Task: estimate the LDA result for MnSO₄ (Cmcm).
Answer: mean electron mass 1.85 electron masses

Q: What does MACE-MPA-0 (machine-learned potential) give for Hf₂SrBaO₆ (Cmmm)?
A: The bulk modulus is 154 GPa.

Q: What does HSE06 give for a 2D form of ZnSnSSe (remark: doubtful)?
A: The calculated band gap is 0.49 eV.

Q: What does SevenNet-l3i5 (machine-learned potential) give for CsPbIF2 (P4/mmm) (remark: without LO-TO splitting)?
A: The top optical phonon is 102 cm⁻¹.

Task: estimate the r2SCAN result for a sheet of MoS2.
Answer: calculated smallest direct gap 1.785 eV

Task: estimate the PBE+SOC result for ZnHgMg₂O₄ (P4mm) (shear strain of +2.4% between the [110] and [001] directions).
Answer: calculated band gap 0.00 eV

Task: estimate the MACE-MPA-0 (machine-learned potential) result for Mo₄S₃Se₃Te₂ (P3m1) (remark: doubtful: it includes the strain energy of another functional's geometry).
Answer: energy of formation -0.60 eV per atom

Q: What does PBEsol give for Zn₃CdSeTe₃ (P3m1) (under 3 GPa) (remark: doubtful: the gap is so narrow that the bands may be inverted)?
A: The hole mass (harmonic mean over directions) is 0.213 m_e.

Task: estimate the PET-OMat-S (machine-learned potential) result for ZrSiO₄ (F4̄3m).
Answer: shear modulus (Hill average) 20.11 GPa, Young's modulus (Hill average) 56.65 GPa, elastic constant C11 120.8 GPa, elastic constant C12 94.29 GPa and elastic constant C44 26.61 GPa
Measurements on ZrSiO4 (phase not stated) find a shear modulus of 109 GPa (isotropic average). Measurements on ZrSiO4 (zircon, I41/amd) find a Young's modulus of 207 GPa (ceramic, sintered, 5-15% porosity).

Q: What does rev-vdW-DF2 give for AlZrGeN (P-6m2) (at 1.5 GPa) (remark: doubtful)?
A: The density of states within about 0.2 eV of the Fermi level is 0.256 states/eV per atom.

Task: estimate the SCAN result for NiMnBa₂O₆ (P4/mmm).
Answer: density of states within about 0.2 eV of the Fermi level 0.699 states/eV per atom, spin polarisation near the Fermi level -67.79 % and largest spin moment on one atom 2.604 μB

Task: estimate the MACE-MPA-0 (machine-learned potential) result for PbHgSe2 (R-3m) (remark: without LO-TO splitting).
Answer: top optical phonon 126 cm⁻¹